Calculated properties

## KRbNaHoF6 in P4/nmm
SevenNet-l3i5 (machine-learned potential) results
shear modulus (Hill average): 12.54 GPa
Young's modulus (Hill average): 33.19 GPa
highest zone-centre vibration of the computed cell: 542.3 cm⁻¹
energy relative to the F-43m order: 53.27 meV/atom
Poisson's ratio (Hill average): 0.324

## cubic Mg4La4Zn3CdIn4 in #215
r2SCAN meta-GGA results
remark: doubtful: differences from other cells or methods may come from unequal k-meshes, smearings or other settings
shear modulus (Hill average): 17.84 GPa
Young's modulus (Hill average): 47.98 GPa
elastic constant C11: 69.84 GPa
elastic constant C12: 42.12 GPa
elastic constant C44: 21.13 GPa

## Mo3Cr5 in P4/mmm
MACE-MPA-0 (machine-learned potential) results
shear modulus (Hill average): 104.3 GPa
Young's modulus (Hill average): 278.3 GPa
elastic constant C11: 490.1 GPa
elastic constant C12: 175.7 GPa
elastic constant C13: 178.9 GPa
elastic constant C33: 473.6 GPa

## ScIr2Cd in Fm-3m
PET-OMat-S (machine-learned potential) results
shear modulus (Hill average): 44.48 GPa
Young's modulus (Hill average): 122.1 GPa
elastic constant C11: 180.3 GPa
elastic constant C12: 148.8 GPa
elastic constant C44: 86.15 GPa
Poisson's ratio (Hill average): 0.372

## rhombohedral NaHgN3O6 in #146
MACE-MPA-0 (machine-learned potential) results
shear modulus (Hill average): 2.97 GPa
Young's modulus (Hill average): 8.34 GPa
elastic constant C11: 15.66 GPa
elastic constant C12: 13.14 GPa
elastic constant C13: 11.45 GPa
elastic constant C33: 27.06 GPa

## orthorhombic ordered HgS0.2Te0.8 in #44
PET-OMat-S+D3(BJ) (machine-learned potential) results
shear modulus (Hill average): 12.39 GPa
Young's modulus (Hill average): 33.70 GPa
Poisson's ratio (Hill average): 0.360
longitudinal speed of sound in a polycrystal: 2.706 km/s
transverse speed of sound in a polycrystal: 1.264 km/s
elastic Debye temperature: 131.9 K

## monoclinic Al5P2As2Sb in #5, lattice parameters set to Ga5P2As2Sb values
MACE-MPA-0 (machine-learned potential) results
shear modulus (Hill average): 37.38 GPa
Young's modulus (Hill average): 96.50 GPa
Poisson's ratio (Hill average): 0.291
longitudinal speed of sound in a polycrystal: 6.184 km/s
transverse speed of sound in a polycrystal: 3.358 km/s
elastic Debye temperature: 389.6 K

## Au2NiSn in P4/mmm
SevenNet-l3i5 (machine-learned potential) results
shear modulus (Hill average): 12.72 GPa
Young's modulus (Hill average): 36.92 GPa
elastic constant C11: 146.2 GPa
elastic constant C12: 109.3 GPa
elastic constant C13: 117.3 GPa
elastic constant C33: 150.7 GPa

## tetragonal PtPd2Cu in #123
PET-MAD-S 1.6 (machine-learned potential) results
shear modulus (Hill average): 61.60 GPa
Young's modulus (Hill average): 166.7 GPa
elastic constant C11: 240.0 GPa
elastic constant C12: 159.4 GPa
elastic constant C13: 165.6 GPa
elastic constant C33: 240.8 GPa

## Hf15Co in Cmmm
SevenNet-0 (machine-learned potential) results
shear modulus (Hill average): 7.58 GPa
Young's modulus (Hill average): 22.18 GPa
Poisson's ratio (Hill average): 0.462
longitudinal speed of sound in a polycrystal: 2.857 km/s
transverse speed of sound in a polycrystal: 0.756 km/s
elastic Debye temperature: 92.53 K

## trigonal Na3LaAs2 in #164
PET-MAD-S 1.6 (machine-learned potential) results
shear modulus (Hill average): 31.33 GPa
Young's modulus (Hill average): 75.84 GPa
elastic constant C11: 96.82 GPa
elastic constant C12: 31.76 GPa
elastic constant C13: 17.07 GPa
elastic constant C33: 73.97 GPa

## Ti3Te2Se in R32
DFT (PBEsol) results
shear modulus (Hill average): 72.38 GPa
Young's modulus (Hill average): 177.2 GPa
elastic constant C11: 161.3 GPa
elastic constant C12: 57.05 GPa
elastic constant C13: 79.64 GPa
elastic constant C33: 234.2 GPa

## orthorhombic Ti2Pt3 in #63
PET-MAD-S 1.6 (machine-learned potential) results
shear modulus (Hill average): 51.54 GPa
Young's modulus (Hill average): 140.5 GPa
Poisson's ratio (Hill average): 0.363
longitudinal speed of sound in a polycrystal: 4.077 km/s
transverse speed of sound in a polycrystal: 1.892 km/s
elastic Debye temperature: 253.3 K

## hexagonal Ta2Fe3Co in #194
MACE-MPA-0 (machine-learned potential) results
shear modulus (Hill average): 61.84 GPa
Young's modulus (Hill average): 167.1 GPa
elastic constant C11: 280.3 GPa
elastic constant C12: 141.9 GPa
elastic constant C13: 133.7 GPa
elastic constant C33: 305.8 GPa

## trigonal Mn2Ni3Zn in #164
PET-OMat-S (machine-learned potential) results
shear modulus (Hill average): 38.90 GPa
Young's modulus (Hill average): 108.2 GPa
elastic constant C11: 279.2 GPa
elastic constant C12: 127.2 GPa
elastic constant C13: 90.50 GPa
elastic constant C33: 311.9 GPa

## tetragonal TaPd4Au3 in #139
PET-OMat-S (machine-learned potential) results
shear modulus (Hill average): 51.66 GPa
Young's modulus (Hill average): 139.8 GPa
highest zone-centre vibration of the computed cell: 199.6 cm⁻¹
Poisson's ratio (Hill average): 0.353
longitudinal speed of sound in a polycrystal: 3.885 km/s
transverse speed of sound in a polycrystal: 1.850 km/s